Computed values

At the r²SCAN+rVV10 level, a shorted capacitor of wurtzite Al0.67Sc0.33N (0001) between Mo(110) electrodes (8 cation planes thick, ordered alloy with zigzag chains of the rarer cation, bcc Mo strained to fit the film, abrupt single-domain model, at the interface that the polarization points toward) (remark: not checked against measurements) shows a surface density of contacts between the film's N and the electrode's Mo of 1.2 per nm², a shortest N(film)–Mo(electrode) distance of 2.66 Å, an average N–Mo contact length (N in the film, Mo in the electrode) of 2.66 Å, a surface density of contacts between the film's Al and the electrode's Mo of 15.7 per nm², a shortest Al(film)–Mo(electrode) distance of 2.75 Å and an average Al–Mo contact length (Al in the film, Mo in the electrode) of 2.94 Å.